Calculated properties

L10 TiRh, under uniaxial strain of +1.5% in the [001] direction | HSE12s (remark: doubtful: the average over energy may be far from the value at the Fermi level itself, and can even change the other way) | density of states N(E) averaged over approximately E_F ± 0.2 eV: 0.745 states/eV per atom
wurtzstannite copper cadmium germanium sulfide, under biaxial strain of +1% in the (010) plane, other dimensions fixed | PET-MAD-S 1.6 (machine-learned potential) | strain energy: 2.030 meV atom⁻¹ | ⟨σ_∥⟩ (tension positive): 1.604 GPa